Calculated properties

Sc3Hf3Os4Ir2 in P4/mmm | DFT-r2SCAN | density: 14.95 g cm⁻³ | energy relative to the most stable decomposition products: 2 meV per atom | cohesive energy per atom: 7.35 eV per atom | density of states at the Fermi level: 0.19 per eV per atom
TiCoBe2 in I4/mmm | DFT-r2SCAN | density: 5.00 g cm⁻³ | energy relative to the most stable decomposition products: 104 meV per atom | cohesive energy per atom: 4.46 eV per atom | density of states at the Fermi level: 0.42 per eV per atom
Be$_{24}$Mg$_6$Se$_{25}$S$_5$ in Pm | r2SCAN+rVV10 | density: 4.00 g cm⁻³ | energy relative to the most stable decomposition products: 36 meV per atom | cohesive energy per atom: 4.18 eV per atom
Cu$_3$SrNa$_2$Sb$_3$ in P6$_3$/mcm | r2SCAN+rVV10 | density: 5.13 g cm⁻³ | energy relative to the most stable decomposition products: 83 meV per atom | cohesive energy per atom: 3.17 eV per atom | density of states at the Fermi level: 0.58 per eV per atom
BiLiCl$_4$ in I4$_1$/a | r2SCAN+rVV10 | density: 4.24 g cm⁻³ | energy relative to the most stable decomposition products: 21 meV per atom | cohesive energy per atom: 3.06 eV per atom
Sc6Ti2O13 in Amm2 | DFT-r2SCAN | density: 3.57 g cm⁻³ | energy relative to the most stable decomposition products: 10 meV per atom | cohesive energy per atom: 7.04 eV per atom
Ho$_4$CSe$_3$ in Cmmm | DFT-r2SCAN | density: 8.73 g cm⁻³ | energy relative to the most stable decomposition products: 0 meV per atom | density of states at the Fermi level: 0.27 per eV per atom
MgLuF$_5$ in P2$_1$/c | DFT-r2SCAN | density: 5.60 g cm⁻³ | energy relative to the most stable decomposition products: 76 meV per atom | cohesive energy per atom: 5.57 eV per atom
Al$_2$GaZn$_2$ in I4/mmm | vdW-DF-cx | density: 5.33 g cm⁻³ | energy relative to the most stable decomposition products: 27 meV per atom | density of states at the Fermi level: 0.32 per eV per atom
Al$_5$CuNi$_3$ in R3m | DFT-r2SCAN | density: 5.31 g cm⁻³ | energy relative to the most stable decomposition products: 32 meV per atom | cohesive energy per atom: 4.52 eV per atom | density of states at the Fermi level: 0.34 per eV per atom
FeRhO3 in C2/m | r2SCAN+U | density: 6.10 g cm⁻³ | energy relative to the most stable decomposition products: 40 meV per atom
PtNiS$_2$Cl$_2$ in P-3m1 | r2SCAN+rVV10 | density: 5.44 g cm⁻³ | energy relative to the most stable decomposition products: 9 meV per atom | cohesive energy per atom: 4.08 eV per atom
AlPt$_2$ in Fm-3m | DFT-r2SCAN | density: 14.32 g cm⁻³ | energy relative to the most stable decomposition products: 36 meV per atom | density of states at the Fermi level: 0.32 per eV per atom
SnIF in Pmn2$_1$ | DFT-r2SCAN | density: 5.12 g cm⁻³ | cohesive energy per atom: 3.23 eV per atom
VAlBe$_2$O$_6$ in C2 | DFT-r2SCAN | density: 3.76 g cm⁻³ | energy relative to the most stable decomposition products: 131 meV per atom | cohesive energy per atom: 6.07 eV per atom
In2Te in P-3m1 | r2SCAN+rVV10 | density: 5.75 g cm⁻³ | energy relative to the most stable decomposition products: 81 meV per atom | cohesive energy per atom: 2.81 eV per atom | density of states at the Fermi level: 0.21 per eV per atom [expt.: In2Te (phase not stated): density = 6.47 g/cm³]
marcasite-type ruthenium diantimonide | r2SCAN+rVV10 | density: 8.97 g cm⁻³ | energy relative to the most stable decomposition products: -153 meV per atom | cohesive energy per atom: 4.39 eV per atom [expt.: density = 9.063 g/cm³ (loellingite, 298 K)]
ZnMg$_2$N$_2$ in R-3m | DFT-r2SCAN | density: 3.44 g cm⁻³ | energy relative to the most stable decomposition products: 17 meV per atom | cohesive energy per atom: 3.55 eV per atom
MgNb2O4 in Pnnm | r2SCAN+U | density: 5.79 g cm⁻³
Li2LuYFe2H12 in I-42d | DFT-PBEsol | density: 4.86 g cm⁻³
LaYZnGaGeAsO2 in R3m | DFT-r2SCAN | density: 6.02 g cm⁻³ | energy relative to the most stable decomposition products: 79 meV per atom | cohesive energy per atom: 4.99 eV per atom
ZnGeClF$_3$ in P2$_1$3 | DFT-HSE06 | density: 2.72 g cm⁻³ | energy relative to the most stable decomposition products: 41 meV per atom
SnPbGe$_2$Te$_4$ in Cm | r2SCAN+rVV10 | density: 6.77 g cm⁻³ | energy relative to the most stable decomposition products: 34 meV per atom | cohesive energy per atom: 3.28 eV per atom
GaTi$_6$SbH$_2$ in P4/mmm | DFT-r2SCAN | density: 5.81 g cm⁻³ | cohesive energy per atom: 4.30 eV per atom | density of states at the Fermi level: 0.719 per eV per atom